Formula	Space group	System	Functional	Result
Co3NiAl2	Cm, no. 8	biaxial ε_∥ = -1.6%, (100) plane	DFT-PBEsol	net spin moment 0.4 μB per atom
ScMnAsO	P4/nmm, no. 129	up-down-up-down spin configuration	DFT-PBEsol	maximum spin magnetic moment on a single atom 2.763 Bohr magnetons; near-Fermi-level density of states (DOS, window half-width ≈ 0.4 eV) 0.491 states/eV per atom
ScTiHf2Pd12	I4/mmm, no. 139	-	DFT (r2SCAN)	length of lattice vector a 5.598 Å; c 15.82 Å; ρ 11.57 g/cc; mean nearest-neighbour distance 2.781 Å; smallest first-neighbour distance of hafnium 2.794 Å; maximum distance from Hf to its first-shell neighbors 2.817 Å
OsCl4	Cmmm, no. 65	-	rev-vdW-DF2	maximum spin magnetic moment on a single atom 1.273 Bohr magnetons
Hg5STe4	Imm2, no. 44	-	DFT (r2SCAN)	cell volume per atom 33 Å^3/atom
Au4Ga4Se7Te	P3m1, no. 156	at the lattice parameters of In4Ga4Se7Te	rev-vdW-DF2	near-Fermi-level density of states (DOS, window half-width ≈ 0.4 eV) 0.625 states/eV per atom
Fr2TiH6	P-3m1, no. 164	-	DFT-PBEsol	hole effective mass m_h* harmonically averaged over directions 0.704 m_e; G_VRH 8.90 GPa; E_VRH 22.02 GPa; elastic stiffness constant C11 33.47 GPa; elastic stiffness constant C12 11.54 GPa
V2Se5	P21/m	-	BEEF-vdW	net spin moment 0.2 μB per atom